{"formula": "(111)-oriented bixbyite Y₂O₃ with a hydroxylated surface (bridging OH: 3.1 nm⁻²)", "case": "band of the Y-O stretch of O bonded to Mo and Y (mixed with the Mo-Cl stretch of Cl bonded to Mo; one mode per cell) at the reacting site after the step O-H* + MoO2Cl2 → O-MoO2Cl* + HCl, 1.9 nm² cell", "xc": "rev-vdW-DF2", "remark": "such values missed their lab check in r2SCAN+rVV10; the product may have lower forms", "harmonic frequency [1/cm]": 332}